First-principles data

[LAK on r2SCAN geometries] amorphous InGaZnO4 of low density (5.24 g/cm³), O atom (bonded to 1 In, 1 Ga and 1 Zn; 3.54 Å from the defect) at an O vacancy holding one H (charge -1; as H on metal; the missing O was bonded to 2 Ga and 2 Zn; nearest metals Ga at 1.8 Å, Zn at 2.5 Å, Ga at 2.9 Å, In at 3.3 Å and Zn at 3.5 Å) (remark: such values missed their lab check; a learned potential made the glass; it may ionize in a larger cell; metals trap two of the electrons, and in HSE06 such forms are almost never as stable as charge +1; includes a lasting rearrangement of the glass): nuclear quadrupole coupling constant C_Q of ¹⁷O = 3.98 MHz